Compound & Case & Functional & Remark & Hf 4f binding energy relative to gas-phase HfF$_{4}$ (solid referenced to the Fermi level, gas to the vacuum level) [eV] \\
\hline
stack of HfO$_{2}$ (monoclinic, (010) orientation) between TiN(001) electrodes with its oxygen content raised by 7.5 atoms/nm² & Hf atom (bonded to 6 O at 1.99 to 2.17 Å; 2.0 Å from the defect's centre; 3.1 Å into the monoclinic HfO2(010) from the electrode's outer plane) at an O vacancy (4.1 Å into the monoclinic HfO2(010) from the electrode's outer plane) in a stack & PBEsol ΔSCF on r2SCAN geometries & atoms' shifts narrowly missed their lab check; one small model of the interface; includes a wider rearrangement of the stack; atoms move off their sites; the defect has rebonded away from its first site; a lower structure may be missing; the oxide's binding energies are probably too high & -8.65 \\